optB86b-vdW gives the (0001) surface of Ru [R-3m] (4.3 Å film) a surface formation energy of 2.89 J m⁻².
DFT (r2SCAN) gives Po1 Ti1 [P6<sub>3</sub>/mmc] a unit cell dimension a of 3.824 Å, a lattice constant c of 7.446 Å, a mass per unit volume of 9.047 g/cc, an average distance from each atom to its closest neighbor of 2.888 Å and a shortest nearest-neighbor distance of 2.888 Å. Experiment gives it a = 3.992, c = 6.569 Å (NiAs type, 298 K).
optB88-vdW gives a neutral palladium-on-yttrium antisite (PdY) (8-fold site) in Y<sub>3</sub>Ir<sub>2</sub>Pd intermetallic [Cmmm] (24-atom simulation cell, with respect to the elemental phases) (remark: doubtful: it includes the strain energy of another functional's geometry) a defect formation enthalpy ΔH<sub>f</sub> of 1.55 eV.
DFT (PBEsol) gives ordered PdSe<sub>0.5</sub>S<sub>0.5</sub> [P4<sub>2</sub>] an atomic volume of 18.2 A^3/atom.
DFT (LDA) predicts that the (10-10) surface of Ca<sub>3</sub>Mg<sub>3</sub>In<sub>2</sub>Ga intermetallic [P-62m] (slab thickness = 20.6 Å) (remark: doubtful) has a density of electronic states g(E) within roughly 0.2 eV on either side of the Fermi level of 0.585 states/eV per atom.
MS-PBEl gives RbLiCdTe2 [I-4m2] (remark: doubtful) a harmonic average of the effective mass of holes over crystal directions of 0.644 m_0.
hybrid DFT (HSE06) gives the (11-20) surface of Cd1 In1 P1 Se1 [R3m] (slab thickness = 8.4 Å) an average distance from each atom to its closest neighbor of 2.538 Å, a vertical distance between the film's topmost and bottommost nuclei of 6.821 Å and a shortest nearest-neighbor distance of 2.487 Å.
DFT (r2SCAN) predicts that Hg8MgCdSe8Te2 [C2] has an atomic volume of 30.5 A^3/atom.
hybrid DFT (HSE06) gives CoNi<sub>3</sub>Cu<sub>10</sub> intermetallic [C2] (remark: doubtful: it includes the strain energy of another functional's geometry) a formation energy from the elements of 0.07 eV/atom.
r²SCAN+SOC gives the (100) surface of LaRu2GeSi [I4mm] (8.5 Å film) a workfunction of 4.14 eV.
PBEsol+DMFT gives the (110) surface of WNi<sub>2</sub> intermetallic [Immm] (slab thickness = 4.2 Å) a largest long-lived d-shell local moment in the paramagnetic state of 0.085 Bohr magnetons, a largest instantaneous d-shell moment m<sub>inst</sub> of 1.045 Bohr magnetons and a quasiparticle mass enhancement of 1.264.
MACE-MPA-0 (machine-learned potential) gives MoNi<sub>2</sub>Al intermetallic [P4/mmm] a Hill-averaged shear modulus G<sub>H</sub> of 88.31 GPa, a modulus of elasticity (Hill average) of 232.1 GPa, a second-order elastic constant C<sub>11</sub> of 296.1 GPa, a second-order elastic constant C<sub>12</sub> of 159.3 GPa, a second-order elastic constant C<sub>13</sub> of 173.1 GPa and a second-order elastic constant C<sub>33</sub> of 270.1 GPa.
sX-LDA gives the (11-20) surface of CsBiSTe [R3m] (10.9 Å film) an ionization potential (IP) of 4.34 eV.
WC predicts that the (101) surface of Zr4NiAg [P4/mcc] (4.1 Å film) has a calculated energy gap of 0.00 eV.
DFT (PBEsol) gives the neutral zinc vacancy (VZn) (site 1 of 5) in TiAg<sub>3</sub>Zn<sub>12</sub> intermetallic [P4/mmm] (32 atoms per supercell) a density of electronic states g(E) within roughly 0.4 eV on either side of the Fermi level of 0.344 states/eV per atom.
DFT (LDA) gives antimony on the selenium site (SbSe) in Cd3 Se1 Te2 [Cc] (1 out of 6) (remark: doubtful) a total magnetization of the cell of 0.265 Bohr magnetons and a maximum site-projected spin moment of 0.097 Bohr magnetons.
DFT (PBEsol) predicts that bismuth on the tellurium site (BiTe) in copper nickel telluride (Cu<sub>3</sub>NiTe<sub>4</sub>) [P-43m] (1 out of 16) has a density of electronic states g(E) within roughly 0.4 eV on either side of the Fermi level of 0.670 states/eV per atom.
DFT (r2SCAN) gives a neutral Mo vacancy (next to 7 Mo and 7 Nb) in Nb3Mo4 [R3m] (28-atom cell) an avg. 1NN radial relaxation around the defect (+ outward, − inward) of -0.001 Å and a displacement d<sub>max</sub> of the most displaced host atom of 0.030 Å.
WC gives the neutral silicon vacancy (VSi) (next to 4 Mo, 5 Si and 1 W) in niobium tungsten molybdenum silicide (NbWMo<sub>2</sub>Si<sub>8</sub>) [I4/mmm] (24 atoms per supercell) a density of electronic states g(E) within roughly 0.4 eV on either side of the Fermi level of 0.412 states/eV per atom.
DFT (PBEsol) gives a neutral lithium interstitial (Li<sub>i</sub>) in lithium silver iodide (LiAg<sub>3</sub>I<sub>4</sub>) [I-42m] (32-atom simulation cell, with respect to the elemental phases) a defect formation enthalpy ΔH<sub>f</sub> of 0.37 eV.
HSE06+D3(BJ) gives a sheet of ordered TiS<sub>0.5</sub>Te<sub>1.5</sub> [Pm] (2-layer) a calculated energy gap of 0.00 eV.
MS-PBEl predicts that nickel on the cobalt site (NiCo) in lanthanum iridium cobalt silicide (LaIrCoSi<sub>2</sub>) [I-4m2] (1 out of 5) (remark: doubtful: it includes the strain energy of another functional's geometry) has a substitution energy of 0.13 eV.
DFT (r2SCAN) gives RhCo intermetallic [I4<sub>1</sub>/amd] a net magnetic moment μ of 1.50 μ_B/atom.
PET-MAD-S 1.6 (machine-learned potential) predicts that the (100) surface of Nb<sub>3</sub>Al<sub>2</sub> intermetallic [P4/mbm] (slab thickness = 7.0 Å) has a surface formation energy of 2.62 J m⁻².